* RuIrTaSe₆ (space group P1, No. 1): r2SCAN+rVV10 formation enthalpy -0.57 eV/atom